First-principles data

crystal & symmetry & method & result \\
\hline
PtSbAs & P21/c & DFT (r2SCAN) & enthalpy of formation -0.5 eV atom⁻¹ \\
Pt8InAl2 & C2/m & DFT (r2SCAN) & orbital-resolved DOS at E_F for Pt 5d (eV⁻¹ per Pt atom) 0.60; orbital-resolved DOS at E_F for In 5s (eV⁻¹ per In atom) 0.061; orbital-resolved DOS at E_F for In 5p (eV⁻¹ per In atom) 0.23; orbital-resolved DOS at E_F for Al 3p (eV⁻¹ per Al atom) 0.21 \\
rubidium magnesium tin fluoride (Rb2MgSnF6) & Fm-3m & hybrid DFT (HSE06) & computed electronic band gap 5.4 eV \\
intermetallic AgAuAl & P-6m2 & DFT (r2SCAN) & reflectance trough wavelength 720 nm; reflectance at the local minimum of the reflection spectrum 63 % \\